Calculated properties

| formula | symmetry | case | theory | atomic volume [Å³/atom] |
|---|---|---|---|---|
| orthorhombic Al7Co | Pmmm | +1.5% biaxial strain in the (001) plane | MEAM (force field) | 15.5 |